Calculated properties

Task: estimate the r²SCAN+rVV10 result for Fe single atom + 2 V_Se2 (adjacent columns) in free-standing 1H-MoSe2 monolayer (remark: not checked against measurements; leaving the opening costs more).
Answer: out-of-plane migration barrier through the layer from the landing site 0.41 eV and barrier to cross the sheet from its most stable binding site 0.55 eV

Q: What does rev-vdW-DF2 on r²SCAN+rVV10 geometries give for a single W atom on unsupported pristine monolayer hexagonal BN at 2% equibiaxial tensile strain (remark: not checked against measurements; the top is a crossing of two electronic states; assumes that the spin changes freely)?
A: The out-of-plane migration barrier through the layer from the landing site is 3.51 eV.

Task: estimate the r²SCAN+rVV10 result for one gold atom on free-standing graphene with a double vacancy whose 4 edge atoms are replaced by oxygen (remark: not checked against measurements).
Answer: out-of-plane migration barrier through the layer from the landing site 2.44 eV

Task: estimate the r²SCAN+rVV10 result for one Ni atom on free-standing pristine monolayer 1H-WSe2, at 4% biaxial tension (remark: not checked against measurements).
Answer: out-of-plane migration barrier through the layer from the landing site 0.95 eV

Q: What does rev-vdW-DF2 on r²SCAN+rVV10 geometries give for one K atom on free-standing monolayer 1H-MoS2 with three empty S columns about one ring (remark: not checked against measurements)?
A: The out-of-plane migration barrier through the layer from the landing site is 5.35 eV.

Q: What does HSE06+rVV10 on r²SCAN+rVV10 geometries give for Sb/1H-MoTe2 monolayer with one upper-face Te monovacancy (one Sb atom, no substrate) (remark: not checked against measurements)?
A: The penetration barrier from above, relative to the landing site is 5.56 eV and the bottom-to-top penetration barrier (E_b) from the as-landed adsorbed state is 1.87 eV.

Q: What does r²SCAN+rVV10 give for one Ag atom on free-standing graphene with a divacancy whose 4 rim atoms are each terminated by one H (remark: not checked against measurements)?
A: The out-of-plane migration barrier through the layer from the landing site is 2.32 eV.

Q: What does RPBE on r²SCAN+rVV10 geometries give for one Au atom on free-standing pristine hexagonal bilayer SiO2 (remark: not checked against measurements; a trap on the path costs more to leave)?
A: The out-of-plane migration barrier through the layer from the landing site is 1.11 eV.

Q: What does RPBE on r²SCAN+rVV10 geometries give for one Na atom on free-standing monolayer 1H-MoSe2 with one Se vacancy in the upper face (remark: not checked against measurements)?
A: The penetration barrier from above, relative to the landing site is 5.71 eV and the bottom-to-top penetration barrier (E_b) from the as-landed adsorbed state is 5.16 eV.

Q: What does r²SCAN+rVV10 give for single Sb atom on free-standing monolayer 1H-MoS2 with one S of the top layer substituted by O (remark: not checked against measurements; assumes that the spin changes freely)?
A: The penetration barrier from above, relative to the landing site is 6.28 eV and the bottom-to-top penetration barrier (E_b) from the as-landed adsorbed state is 6.16 eV.

Q: What does RPBE on r²SCAN+rVV10 geometries give for one Bi atom on free-standing monolayer 1H-MoS2 with three empty S columns about one ring (remark: not checked against measurements; leaving the opening costs more)?
A: The out-of-plane migration barrier through the layer from the landing site is 3.01 eV.

Task: estimate the r²SCAN+rVV10 result for single In atom on free-standing monolayer 1H-MoSe2 with one Se of the top layer substituted by O (remark: not checked against measurements).
Answer: penetration barrier from above, relative to the landing site 5.25 eV and bottom-to-top penetration barrier (E_b) from the as-landed adsorbed state 4.71 eV